Formula, Functional, Cost of the cheapest exchange of two atoms by a learned potential [eV], Height of the lowest other order in a small cell by a learned potential [meV per atom]
full-Heusler Ru2VSi, a learned potential, 0.65, 37